Calculated properties

compound & space group & method & calculated band gap [eV] \\
\hline
NiAs-type CoS & P63/mmc & HSE06 & 0.0 \\
La2ScAlO6 & P21/c & HSE06 & 5.9 \\